Computed values

At the DFT (r2SCAN) level, Ti migration along a Σ3 [11̄0](112) symmetric tilt boundary of bcc-W (remark: this method missed its lab check) shows a migration energy of the substitutional titanium–tungsten vacancy complex along [11̄0] of 1.85 eV and a migration energy of the substitutional titanium–tungsten vacancy complex along [111̄] of 1.79 eV.